Simulation summary

Q: What does DFT-PBEsol give for ZrSi2O6 [C222] (at 12 GPa)?
A: The hole eff. mass (directional harmonic avg.) is 1.642 mₑ.

Q: What does DFT-PBE give for AlN$_4$Sc$_2$Y [P2/m] (remark: doubtful: the gap is so narrow that the bands may be inverted)?
A: The hole eff. mass (directional harmonic avg.) is 0.307 mₑ.

Task: estimate the DFT-PBE result for Ge$_2$HfO$_8$Zr [I-4] (+1.5% biaxial strain in the (001) plane) (remark: doubtful).
Answer: hole eff. mass (directional harmonic avg.) 5.115 mₑ

Task: estimate the PBEsol+D3 result for gamma-CuI [F-43m].
Answer: hole eff. mass (directional harmonic avg.) 0.408 mₑ
Experiment gives it a hole mass of 1.4 m_e (from emission band temperature shift, exciton-electron collision emission).

Q: What does mBJ give for InN$_5$Sc$_3$Y [I4mm]?
A: The hole eff. mass (directional harmonic avg.) is 0.431 mₑ.

Task: estimate the GFN1-xTB (tight binding) result for W3MoSe8 [Pmm2] (+3.6% uniaxial strain along [010]) (remark: doubtful).
Answer: hole eff. mass (directional harmonic avg.) 1.072 mₑ

Task: estimate the DFT-PBEsol result for Al$_3$Ga$_2$N$_6$Y [P3m1].
Answer: hole eff. mass (directional harmonic avg.) 0.978 mₑ

Task: estimate the DFT-PBE result for Hf$_3$N$_2$O$_3$ [Cmcm] (-0.75% uniaxial strain along [100]).
Answer: hole eff. mass (directional harmonic avg.) 0.916 mₑ

Q: What does DFT-PBE give for Cr$_2$FeKO$_8$ [C2/m] (+2% biaxial strain in the (001) plane)?
A: The hole eff. mass (directional harmonic avg.) is 2.995 mₑ, the highest spin magnetic moment among all atomic sites is 3.893 μB, the E$_{strain}$ is 2.782 meV/atom and the mean biaxial stress (tension positive) is 1.532 GPa.

Q: What does PBE+D3(BJ) give for AlB$_2$GaN$_4$ [P-6m2] (at 2 GPa)?
A: The hole eff. mass (directional harmonic avg.) is 0.558 mₑ.

Task: estimate the GLLB-SC result for an ultrathin sheet of S$_2$SnZn.
Answer: hole eff. mass (directional harmonic avg.) 2.160 mₑ

Q: What does DFT-PBE give for GeO$_6$Si$_2$ [C222] (-1.5% biaxial strain in the (001) plane) (remark: doubtful)?
A: The hole eff. mass (directional harmonic avg.) is 2.407 mₑ.

Q: What does DFT (LDA) give for tetragonal O$_3$W [P4/nmm] (-1% biaxial strain in the (001) plane) (remark: doubtful)?
A: The hole eff. mass (directional harmonic avg.) is 1.618 mₑ.

Task: estimate the DFT-PBE result for Hf$_2$N$_4$Si [Imma].
Answer: hole eff. mass (directional harmonic avg.) 0.599 mₑ

Task: estimate the DFT-PBEsol result for C$_2$HfSi [P3m1] (+1% uniaxial strain along [0001]).
Answer: hole eff. mass (directional harmonic avg.) 0.701 mₑ, E$_{strain}$ 0.605 meV/atom and uniaxial tensile stress (negative in compression) 1.595 GPa

Task: estimate the SCAN result for BiKO$_6$Zr$_2$ [P4/mmm] (remark: doubtful).
Answer: hole eff. mass (directional harmonic avg.) 1.729 mₑ

Task: estimate the DFT-PBEsol result for H$_3$Mg$_3$N [Pm-3m].
Answer: hole eff. mass (directional harmonic avg.) 1.317 mₑ, Voigt–Reuss–Hill shear modulus 72.67 GPa, Hill-averaged Young's modulus 169.9 GPa, elastic constant C$_{11}$ 178.9 GPa and elastic constant C$_{12}$ 38.91 GPa

Q: What does rev-vdW-DF2 give for GaO$_3$Sc [Cm] (+1.8% shear strain between [001] and [010]) (remark: doubtful)?
A: The hole eff. mass (directional harmonic avg.) is 2.141 mₑ.

Q: What does DFT (r2SCAN) give for HgPb$_3$S$_2$Se$_2$ [Cm]?
A: The hole eff. mass (directional harmonic avg.) is 0.458 mₑ.

Q: What does DFT-PBE give for I$_6$Na$_2$Pt [Fm-3m] (remark: doubtful: the gap is so narrow that the bands may be inverted)?
A: The hole eff. mass (directional harmonic avg.) is 0.817 mₑ.

Q: What does DFT-PBEsol give for CuMnO$_2$ [P-1] (remark: doubtful)?
A: The hole eff. mass (directional harmonic avg.) is 2.348 mₑ.

Q: What does SCAN give for CdSnO3 [C2/m] (remark: doubtful)?
A: The hole eff. mass (directional harmonic avg.) is 2.683 mₑ.

Task: estimate the RPBE result for Ge2ZrTiO6 [I4mm].
Answer: hole eff. mass (directional harmonic avg.) 0.668 mₑ

Task: estimate the PBE+D3 result for Rb$_3$Sb [Fm-3m] (at 2 GPa).
Answer: hole eff. mass (directional harmonic avg.) 0.783 mₑ

Q: What does DFT (LDA) give for Ba$_3$O$_9$Ti$_2$Zr [Amm2] (+2% biaxial strain in the (001) plane) (remark: doubtful)?
A: The hole eff. mass (directional harmonic avg.) is 1.438 mₑ.

Q: What does DFT-PBE give for CaO$_6$V$_2$ [C2/m] (at 3 GPa)?
A: The hole eff. mass (directional harmonic avg.) is 2.240 mₑ.

Task: estimate the DFT-PBEsol result for HgMg$_2$STe$_3$Zn [Pmm2] (+1% biaxial strain in the (001) plane, other dimensions held).
Answer: hole eff. mass (directional harmonic avg.) 0.519 mₑ, E$_{strain}$ 1.600 meV/atom and mean biaxial stress (tension positive) 0.907 GPa

Task: estimate the DFT (r2SCAN) result for Cd$_5$Se$_2$Te$_3$ [Cm].
Answer: hole eff. mass (directional harmonic avg.) 0.217 mₑ

Q: What does DFT-PBEsol give for AlF$_4$Tl [I4/mcm] (+0.75% biaxial strain in the (110) plane) (remark: doubtful)?
A: The hole eff. mass (directional harmonic avg.) is 1.291 mₑ.

Q: What does DFT-PBE give for a sheet of GeSb2Te4?
A: The hole eff. mass (directional harmonic avg.) is 0.223 mₑ.

Q: What does GLLB-SC give for Ge8S3Se4Te [Pm] (+4.5% shear strain between [001] and [010])?
A: The hole eff. mass (directional harmonic avg.) is 0.506 mₑ.

Q: What does GFN1-xTB (tight binding) give for willemite-II Si3N4 [I-43d] (+2% biaxial strain in the (001) plane) (remark: doubtful)?
A: The hole eff. mass (directional harmonic avg.) is 2.469 mₑ.